First-principles data

Nb1 Ni1 Si1 (No. 216) | r2SCAN meta-GGA | electronic DOS in a window of about ±0.2 eV centered on the Fermi energy 0.884 states/eV per atom | avg. Fermi velocity v_F 3.262 10⁵ m/s | isotropic shear modulus μ (Hill approximation) 78.77 GPa | Hill-averaged Young's modulus 207.5 GPa | stiffness matrix element C11 285.8 GPa | stiffness matrix element C12 141.1 GPa